Calculated properties

Compound, Symmetry, Case, Theory, Result
tetragonal ordered Sr0.5Ca0.5CuO2, I4/mmm, +0.5% biaxial strain parallel to (001), CHGNet 0.3.0 (machine-learned potential), strain energy 0.638 meV per atom; direction-averaged in-plane stress σ_ip (positive for tension) 1.578 GPa
monoclinic ordered Mg0.5Zn0.5O, C2, "uniaxial ε_[010] = +1.5%, ε_⊥ = 0", MACE-MPA-0 (machine-learned potential), strain energy 1.278 meV per atom; uniaxial normal stress (compression negative) 2.207 GPa
AlGa2N3, Cc, -0.5% uniaxial strain along [100], PET-OMat-S (machine-learned potential), strain energy 0.260 meV per atom; uniaxial normal stress (compression negative) -1.462 GPa
orthorhombic ordered Sb0.5PAs0.5Ga, Imm2, "under biaxial strain of -3% in the (100) plane, other dimensions fixed", PET-OMAD-S (machine-learned potential), strain energy 19.29 meV per atom; direction-averaged in-plane stress σ_ip (positive for tension) -5.059 GPa
tetragonal ordered Hf0.5Zr0.5O2, I41/a, +3% shear deformation between [110] and [001], PET-OMat-S (machine-learned potential), strain energy 0.437 meV per atom; shear stress σ_s 0.405 GPa
rhombohedral Sb, R-3m, -1.2% biaxial strain in the (0001) plane, LDA, strain energy 2.633 meV per atom; direction-averaged in-plane stress σ_ip (positive for tension) -1.074 GPa
rhombohedral ordered Hg0.5Zn0.5Te, R3m, +3.6% biaxial strain parallel to (11-20), GGA-PBE, strain energy 17.55 meV per atom; direction-averaged in-plane stress σ_ip (positive for tension) 2.330 GPa
rhombohedral Sr2NCl, R-3m, -2% biaxial strain parallel to (0001), GGA-PBEsol, strain energy 6.853 meV per atom; direction-averaged in-plane stress σ_ip (positive for tension) -2.433 GPa
NaCrP2S7, C2, +2.4% biaxial strain in the (001) plane, PET-OMat-S (machine-learned potential), strain energy 5.425 meV per atom; direction-averaged in-plane stress σ_ip (positive for tension) 1.392 GPa
trigonal ordered Sc0.5Ga0.25Al0.25N, P3m1, -2% biaxial strain parallel to (0001), GGA-PBEsol, strain energy 8.409 meV per atom; direction-averaged in-plane stress σ_ip (positive for tension) -5.542 GPa
tetragonal AlIn2As3, I-4m2, -3.6% biaxial strain parallel to (110), PET-OMat-S (machine-learned potential), strain energy 18.98 meV per atom; direction-averaged in-plane stress σ_ip (positive for tension) -3.180 GPa
tetragonal In3Ru, P42/mnm, "uniaxial ε_[110] = +3%, ε_⊥ = 0", GGA-PBE, strain energy 9.322 meV per atom; uniaxial normal stress (compression negative) 4.224 GPa
monoclinic ordered Al0.5Ga0.5P0.5As0.25Sb0.25, Cm, "under biaxial strain of -1.5% in the (100) plane, other dimensions fixed", GFN1-xTB (tight binding), strain energy 5.491 meV per atom; direction-averaged in-plane stress σ_ip (positive for tension) -2.627 GPa
hexagonal ordered In0.25Ga0.75N, P63mc, +1.12% shear deformation between [1-100] and [0001], GFN1-xTB (tight binding), strain energy 0.190 meV per atom; shear stress σ_s 0.394 GPa
wurtzite GaAs, -, -1% biaxial strain parallel to (10-10), GGA-PBE, strain energy 2.140 meV per atom; direction-averaged in-plane stress σ_ip (positive for tension) -1.416 GPa
monoclinic ordered In0.5Ga0.375Al0.125N, Pm, "under biaxial strain of +2% in the (001) plane, other dimensions fixed", PET-OMAD-S (machine-learned potential), strain energy 10.71 meV per atom; direction-averaged in-plane stress σ_ip (positive for tension) 6.250 GPa
orthorhombic PdFe7, Cmmm, "uniaxial ε_[100] = +2%, ε_⊥ = 0", CHGNet 0.3.0 (machine-learned potential), strain energy 2.362 meV per atom; uniaxial normal stress (compression negative) 3.137 GPa
CaTaFe4, F-43m, +1% biaxial strain in the (001) plane, MACE-MPA-0 (machine-learned potential), strain energy 1.396 meV per atom; direction-averaged in-plane stress σ_ip (positive for tension) 1.492 GPa
delafossite AlCuO2, R-3m, -2.4% biaxial strain parallel to (0001), GGA-PBE, strain energy 13.54 meV per atom; direction-averaged in-plane stress σ_ip (positive for tension) -8.882 GPa
10H-SiC, P3m1, "+3.6% biaxial strain in the (0001) plane, other dimensions held", GGA-PBEsol, strain energy 46.84 meV per atom; direction-averaged in-plane stress σ_ip (positive for tension) 18.63 GPa
tetragonal ScGeSe2I, I-4m2, -2.4% biaxial strain parallel to (001), LDA, strain energy 7.569 meV per atom; direction-averaged in-plane stress σ_ip (positive for tension) -1.843 GPa
Rb2NiTe2, Immm, +3% shear strain between [100] and [010], GGA-PBE, strain energy 1.313 meV per atom; shear stress σ_s 0.402 GPa
orthorhombic ZrNb2O6, Immm, "under biaxial strain of -2.25% in the (001) plane, other dimensions fixed", SevenNet-l3i5 (machine-learned potential), strain energy 19.70 meV per atom; direction-averaged in-plane stress σ_ip (positive for tension) -13.12 GPa
rhombohedral AlInO3, R32, "uniaxial ε_[1-100] = +2.25%, ε_⊥ = 0", PET-MAD-S 1.6 (machine-learned potential), strain energy 5.981 meV per atom; uniaxial normal stress (compression negative) 7.904 GPa
orthorhombic Al8Cu2Ni5Ir, Cmmm, -1% biaxial strain parallel to (001), SevenNet-l3i5 (machine-learned potential), strain energy 1.805 meV per atom; direction-averaged in-plane stress σ_ip (positive for tension) -2.384 GPa
trigonal CrMo7N8, P3m1, +2.4% biaxial strain parallel to (0001), BLYP, strain energy 16.57 meV per atom; direction-averaged in-plane stress σ_ip (positive for tension) 9.920 GPa
trigonal PtNi, P3m1, "under biaxial strain of +1.6% in the (11-20) plane, other dimensions fixed", PET-OMat-S (machine-learned potential), strain energy 10.03 meV per atom; direction-averaged in-plane stress σ_ip (positive for tension) 7.129 GPa
monoclinic SnCuInAg, Pm, "ε_[001] = -1%, uniaxial", PET-OMAD-S (machine-learned potential), strain energy 0.170 meV per atom; uniaxial normal stress (compression negative) -0.284 GPa
hexagonal Nb2TaHfC4, P-6m2, "ε_[0001] = -1.5%, uniaxial", SevenNet-0 (machine-learned potential), strain energy 5.553 meV per atom; uniaxial normal stress (compression negative) -8.936 GPa
orthorhombic AlCoMoTi, Pmmm, "under biaxial strain of +3% in the (010) plane, other dimensions fixed", PET-OMat-S (machine-learned potential), strain energy 27.24 meV per atom; direction-averaged in-plane stress σ_ip (positive for tension) 9.726 GPa
tetragonal MgCaF4, P4/mmm, -1% biaxial strain parallel to (100), GGA-PBE, strain energy 1.454 meV per atom; direction-averaged in-plane stress σ_ip (positive for tension) -1.550 GPa
tetragonal ordered Ge0.9Si0.1, I-4m2, -1.2% biaxial strain parallel to (001), GFN1-xTB (tight binding), strain energy 2.382 meV per atom; direction-averaged in-plane stress σ_ip (positive for tension) -1.337 GPa